PbHfxTi1−xO3 (x = 0.5)/LaAlxSc1−xO3 (x = 0.5) heterojunction on a (001) PbHf0.5Ti0.5O3 substrate; a dielectric-dependent hybrid with spin–orbit coupling (remark: this method failed a lab check: barrier for electrons); barrier height for electrons going from PbHf0.5Ti0.5O3 to LaAl0.5Sc0.5O3: 1.928 eV
ScPO4(100) covered by Rh(001); r2SCAN+rVV10; equilibrium interfacial distance d_0: 1.96 Å
interface between Mo3Ge and AlN(10-10); r2SCAN with HSE06 band edges (remark: this method failed its lab check); barrier height Φ_Bn: 2.54 eV; barrier height Φ_Bp: 3.07 eV
Ni3W on amorphous ZrO2; r2SCAN (remark: a learned potential made the glass); work function of the separated electrode: 4.483 eV; work of adhesion W_ad for rigid separation: 2.236 J m-2